First-principles data

## MgNi4O8 (R-3m), N substituting for O (3-fold site), 1 in 16
PBEsol results
remark: not the ground state
total magnetization of the cell: 2.999 μB
largest on-site spin moment: 1.421 μB

## PdSe6WZr, neutral W_Se center (site 6 of 6) in a sheet, 27-atom cell, μi = μi(pure element)
LDA results
remark: doubtful: it includes the strain energy of another functional's geometry
ΔEf: 4.44 eV

## ScSeS (P21), (100) surface, 14.7 Å film
PBEsol results
remark: doubtful: the cells may differ in a second way, such as a distortion that only some of them made, so their differences needn't come from the stated change
VBM depth below vacuum: 4.61 eV

## GaInO4Zn (R3m), H_Ga center, 1 out of 4
r2SCAN results
total magnetization of the cell: 2 μB
largest on-site spin moment: 0.206 μB

## Cd3Hg2STe4 (R3m)
LDA results
computed E_gap: 0.00 eV

## MgS (Cm)
DSH results
computed E_gap: 5.48 eV

## NbRh(110) surface (Pmma), 3.7 Å thick film
HSE06 results
remark: doubtful: it includes the strain energy of another functional's geometry
surface energy σ: 2.32 J/m²

## Br2Cl4Cs2Te(100) surface (I4/mmm), 7.5 Å thick film
HISS results
computed Eg^dir: 3.829 eV

## WPd2 (Immm), (100) surface, 6.9 Å film
r²SCAN+SOC results
average DOS within approximately ±0.2 eV of the Fermi level: 0.792 states/eV per atom

## RhSbSe4, sheet
HSE06 results
VBM depth below vacuum: 6.19 eV

## SrTe3(100) surface (P-42_1m), 3.9 Å thick film
PBEsol results
VBM depth below vacuum: 4.48 eV

## B5BrCu10In5Se19 (P1)
optPBE-vdW results
remark: doubtful: the moment doesn't fit the electron count, so bands are partly filled on this k-mesh
largest on-site spin moment: 0.187 μB